formula  space group  functional  result
MgZnP  C2/m  HSE06  lowest zone-center optical phonon frequency (negative if imaginary) 89.79 cm-1
C15 Cr2Ti  -  HSE06  DOS near EF (about ±0.4 eV) 0.383 states/eV per atom
NbRu3  P63/mmc  r2SCAN  mean atomic volume 14.5 Å^3/atom
AuF6Fe  #148  PBEsol  mean atomic volume 14.7 Å^3/atom